According to Boltzmann equation in r2SCAN, Lu3AlO6 (R-3) has a fractional contribution of intermode tunnelling to κph at T = 300 K from the phonon Boltzmann equation in r2SCAN of 3.56 %, a ratio of largest to smallest principal lattice thermal conductivity at 300 K from the phonon Boltzmann equation at the r²SCAN level of 1.13, a 300 K lattice thermal conductivity (LTC) in the lowest-κ direction from r2SCAN Boltzmann transport calculations of 10.60 W/(m K), a r2SCAN BTE mode-averaged phonon linewidth normalized by frequency at 300 K of 1.49 % and a Tr(κL)/3 (r2SCAN, T = 300 K) of 11.5 W/(m K).

At the Boltzmann equation in r2SCAN+D4 level, Ac2Ga2Te (R-3m) shows a fractional contribution of intermode tunnelling to κph at T = 300 K from the phonon Boltzmann equation in r2SCAN of 1.00 % and a r2SCAN BTE mode-averaged phonon linewidth normalized by frequency at 300 K of 0.90 %.

At the Boltzmann equation in r2SCAN level, Ga2SiS (I-42d) shows a fractional contribution of intermode tunnelling to κph at T = 300 K from the phonon Boltzmann equation in r2SCAN of 1.51 %, a ratio of largest to smallest principal lattice thermal conductivity at 300 K from the phonon Boltzmann equation at the r²SCAN level of 1.04, a 300 K lattice thermal conductivity (LTC) in the lowest-κ direction from r2SCAN Boltzmann transport calculations of 12.86 W/(m K), a r2SCAN BTE mode-averaged phonon linewidth normalized by frequency at 300 K of 1.46 %, a lattice thermal conductivity (κxx + κyy + κzz)/3 at 300 K (r2SCAN, BTE) of 13.04 W/(m K) and an isotropically averaged lattice contribution to the thermal conductivity for a crystallite size of 20 nm at 300 K (DFT, r2SCAN) of 2.73 W/(m K).

At the Boltzmann equation in r2SCAN level, Sr3Ga2O6 (I4/mmm) shows a fractional contribution of intermode tunnelling to κph at T = 300 K from the phonon Boltzmann equation in r2SCAN of 9.67 %, a ratio of largest to smallest principal lattice thermal conductivity at 300 K from the phonon Boltzmann equation at the r²SCAN level of 1.38, a 300 K lattice thermal conductivity (LTC) in the lowest-κ direction from r2SCAN Boltzmann transport calculations of 4.52 W/(m K), a r2SCAN BTE mode-averaged phonon linewidth normalized by frequency at 300 K of 2.96 %, a lattice thermal conductivity (κxx + κyy + κzz)/3 at 300 K (r2SCAN, BTE) of 5.66 W/(m K) and an isotropically averaged lattice contribution to the thermal conductivity for a crystallite size of 20 nm at 300 K (DFT, r2SCAN) of 3.21 W/(m K).

At the Boltzmann equation in r2SCAN+rVV10 level, HgAl2S4 (Fd-3m) shows a fractional contribution of intermode tunnelling to κph at T = 300 K from the phonon Boltzmann equation in r2SCAN of 12.05 %, a ratio of largest to smallest principal lattice thermal conductivity at 300 K from the phonon Boltzmann equation at the r²SCAN level of 1.00, a 300 K lattice thermal conductivity (LTC) in the lowest-κ direction from r2SCAN Boltzmann transport calculations of 3.84 W/(m K), a r2SCAN BTE mode-averaged phonon linewidth normalized by frequency at 300 K of 2.25 % and an average κ_lat (r2SCAN+vdW, 300 K) of 3.84 W/(m K).

According to Boltzmann equation in r2SCAN+rVV10, InGa3Te4 (P63mc) has a fractional contribution of intermode tunnelling to κph at T = 300 K from the phonon Boltzmann equation in r2SCAN of 0.47 %, a ratio of largest to smallest principal lattice thermal conductivity at 300 K from the phonon Boltzmann equation at the r²SCAN level of 21.81, a 300 K lattice thermal conductivity (LTC) in the lowest-κ direction from r2SCAN Boltzmann transport calculations of 0.54 W/(m K), a r2SCAN BTE mode-averaged phonon linewidth normalized by frequency at 300 K of 0.78 % and a lattice thermal conductivity (κxx + κyy + κzz)/3 at 300 K (r2SCAN, BTE) of 8.05 W/(m K).

According to Boltzmann equation in r2SCAN, zircon-type yttrium arsenate (I4_1/amd) has a fractional contribution of intermode tunnelling to κph at T = 300 K from the phonon Boltzmann equation in r2SCAN of 3.33 %, a ratio of largest to smallest principal lattice thermal conductivity at 300 K from the phonon Boltzmann equation at the r²SCAN level of 1.62, a 300 K lattice thermal conductivity (LTC) in the lowest-κ direction from r2SCAN Boltzmann transport calculations of 11.11 W/(m K), a r2SCAN average phonon linewidth-to-frequency ratio at 300 K of 1.2 % and a Tr(κL)/3 (r2SCAN, T = 300 K) of 13.4 W/(m K).

At the Boltzmann equation in r2SCAN level, Sr3Al2O6 (I4/mmm) shows a fractional contribution of intermode tunnelling to κph at T = 300 K from the phonon Boltzmann equation in r2SCAN of 5.47 %, a ratio of largest to smallest principal lattice thermal conductivity at 300 K from the phonon Boltzmann equation at the r²SCAN level of 1.62, a 300 K lattice thermal conductivity (LTC) in the lowest-κ direction from r2SCAN Boltzmann transport calculations of 6.32 W/(m K), a r2SCAN BTE mode-averaged phonon linewidth normalized by frequency at 300 K of 1.78 %, a lattice thermal conductivity (κxx + κyy + κzz)/3 at 300 K (r2SCAN, BTE) of 8.93 W/(m K) and an isotropically averaged lattice contribution to the thermal conductivity for a crystallite size of 20 nm at 300 K (DFT, r2SCAN) of 4.56 W/(m K).